Computed values

| formula | symmetry | method | enthalpy of formation [eV per atom] |
|---|---|---|---|
| BaGaN | Cmcm | r²SCAN | -0.6 |
| Ba7PtAg4 | Cm | r²SCAN | -0.3 |
| CoFeTi4S8 | P-1 | r²SCAN | -1.3 |
| CaCuSb | P-6m2 | r²SCAN | -0.8 |
| Cs3VS4 | Pnma | r2SCAN+rVV10 | -1.5 |
| Ra3Hf2O7 | I4/mmm | r²SCAN | -3.4 |
| CsAgScTe3 | P21/m | r2SCAN+rVV10 | -1.0 |
| Cs2IrF7 | C2/c | r²SCAN | -2.3 |